## monoclinic Cr$_3$Mo$_2$V$_4$ (No. 8)
r2SCAN results
average nearest-neighbor distance around Mo (CN = 8): 2.573 angstrom
average nearest-neighbor distance around Cr (CN = 8): 2.551 angstrom

## Mo3WSb6 (Cm)
r2SCAN results
average nearest-neighbor distance around Mo (CN = 8): 2.805 angstrom
average nearest-neighbor distance around W (CN = 8): 2.815 angstrom

## monoclinic ordered Mo$_{0.25}$W$_{0.75}$Te$_2$ (No. 6)
r2SCAN+D3(BJ) results
average nearest-neighbor distance around Mo (CN = 8): 2.785 angstrom
average nearest-neighbor distance around W (CN = 8): 2.783 angstrom

## NbMoW12Al2 (C2/m)
r2SCAN results
average nearest-neighbor distance around Mo (CN = 8): 2.714 angstrom
average nearest-neighbor distance around Nb (CN = 8): 2.732 angstrom